Calculated properties

Within DFT-PBEsol, YScGaN₃ in P3m1 is found to have a static ε_r of 50.

Within PBE+D3(BJ), MoW₃S₈ in R3m (-0.75% (0001) biaxial strain) is found to have a static ε_r of 12.